When SnO2 (space group P3221) is calculated with HSE06@PBE, the calculated smallest direct gap is 3.429 eV. As measured, SnO2 (P42/mnm) has a band gap of 3.7 eV (n-type).
When InGa5N5Sb (space group P3m1) is calculated with DFT (PBE), the density of states N(E) averaged over approximately EF ± 0.4 eV is 0.106 states/eV per atom.